| crystal | symmetry | functional | DOS near E$_F$ (about ±0.2 eV) [states/eV per atom] | spin polarization near E$_F$ [%] | highest spin magnetic moment among all atomic sites [μ_B] |
|---|---|---|---|---|---|
| PtReSe4 | P3m1 | TPSS | 0.526 | 79.61 | 0.870 |